Computed values

r²SCAN gives SrTiN2 (No. 129) a modulus of rigidity (G) of 56 GPa and a Young's modulus of 148 GPa.
r²SCAN gives Ti4Ir3 (No. 139) a modulus of rigidity (G) of 85 GPa and a Young's modulus of 225 GPa.
r²SCAN+rVV10 predicts that Mg3Se2S (No. 9) has a modulus of rigidity (G) of 18 GPa and a Young's modulus of 49 GPa.
r²SCAN+rVV10 gives nickelskutterudite (NiAs3) (Im-3) a modulus of rigidity (G) of 59 GPa and a Young's modulus of 149 GPa.